DFT results

We ran RPBE//r2SCAN+rVV10 on the reaction SiH2Cl2(g) → SiHCl2* + H* (dissociative adsorption) at two neighbouring atoms of a step's edge (bare Si and bare Si) on otherwise H-passivated Si(001)-2×1 surface with non-rebonded SB steps (4.73 nm² supercell) (remark: not checked against measurements) and found that its adsorption energy before reaction (negative if bound) is 0.25 eV and its reaction energy with the separated reactants as the zero of energy, to the product is -1.49 eV. When the etch step PF3(g) → F (on 2 Hf) + PF2 (on 1 Hf and 1 O) (PF3 breaking its P-F bond) on m-HfO2(001), clean surface (1.06 nm² supercell) is calculated with HSE06-D3(BJ)//r2SCAN+rVV10 (remark: not checked against measurements; the surface is metastable, as it has a lower form), the adsorption energy before reaction (negative if bound) is -0.76 eV and the reaction energy with the separated reactants as the zero of energy is -3.22 eV. We ran rev-vdW-DF2//r2SCAN+rVV10 on the reaction O-H* + SnBr4 → O-SnBr3* + HBr (first ligand exchange) on hydroxylated β-Ga2O3(010) surface (5.8 terminal OH nm⁻², 5.8 bridging OH nm⁻²) (1.37 nm² supercell) (remark: not checked against measurements) and found that its adsorption energy before reaction (negative if bound) is -1.29 eV, its reaction energy ΔE, separated reactants → separated products is 0.16 eV, its energy of the separated products relative to the separated reactants, at the best site found is -0.53 eV, its product-complex energy relative to the separated reactants (products adsorbed, not yet desorbed) is -0.22 eV and its desorption energy E_des (gaseous product) is 0.38 eV. When the reaction GaCH3(g) + H* → GaH(CH3)* (insertion in a surface bond) at a surface N atom on H-passivated GaN(000-1) (fractional H surface coverage 0.75, slab supercell with 1.05 nm² surface area per side) is calculated with r2SCAN+rVV10 (remark: not checked against measurements), the adsorption energy before reaction (negative if bound) is -1.35 eV and the reaction energy with the separated reactants as the zero of energy, to the product is -1.60 eV. When the reaction Hf-N-H* + SiH2I2 → Hf-N-SiH2I* + HI (next cycle's ligand exchange; following N-H* + HfCl4 → N-HfCl3* + HCl and then N-HfCl3* + NH3 → N-HfCl2(NH2)* + HCl and then N-HfCl2(NH2)* + NH3 → N-HfCl(NH2)2* + HCl and then N-HfCl(NH2)2* + NH3 → N-Hf(NH2)3* + HCl; the grafted Hf is bonded to one N and two NH2 of the surface) on β-Si3N4(0001) with 6.0 NH2 and 6.0 NH per nm² (1.50 nm² cell) is calculated with rev-vdW-DF2//r2SCAN+rVV10 (remark: not checked against measurements), the adsorption energy before reaction (negative if bound) is -1.74 eV, the reaction energy ΔE, separated reactants → separated products is -0.34 eV, the product-complex energy relative to the separated reactants (products adsorbed, not yet desorbed) is -2.15 eV and the desorption energy E_des (gaseous product) is 1.80 eV. We ran rev-vdW-DF2//r2SCAN+rVV10 on the etch step (*O)3Si(CF3) + H2O(g) → (*O)2Si(CF3)(OH) + *OH (H2O breaking the Si-O back bond) on OH-terminated SiO2(101) (α-cristobalite, single silanols, 4.9 OH nm⁻²) (cell area 1.63 nm²) (remark: not checked against measurements) and found that its reactant adsorption energy (negative if bound) is -0.53 eV, its product energy minus the sum of the isolated reactant energies is -0.02 eV and its net energy change from non-interacting reactants to product at the preferred site among those tested is -0.16 eV. When the etch step Cl2(g) → Cl (on a further Ge) + Cl (on a further Si), with the surface's Ge-Si parted (the first reaction of Cl2 near the Ge-Si dimer bond of (*Si)2(*SiH)GeH) on H-terminated Si0.5Ge0.5(100)-(2×1) surface with one H per dimer atom (initial first coordination shell of one Ge: H at 1.54 Å and Si at 2.40, 2.41, 2.44 Å, in-plane cell area 1.22 nm²) is calculated with HSE06-D3(BJ)//r2SCAN+rVV10 (remark: not checked against measurements; one random arrangement of the alloy), the adsorption energy before reaction (negative if bound) is -0.26 eV and the reaction energy with the separated reactants as the zero of energy is -3.24 eV. When the reaction PH3(g) → PH2* + H* (dissociative adsorption) at the two atoms of one dimer (bare Si and bare Si) on clean Si(001)-2×1, with one Sb atom in the nearest like top site that isn't bonded to the site (2.36 nm² cell) is calculated with rev-vdW-DF2//r2SCAN+rVV10 (remark: not checked against measurements; the adsorbed state is at another site), the adsorption energy before reaction (negative if bound) is -1.14 eV.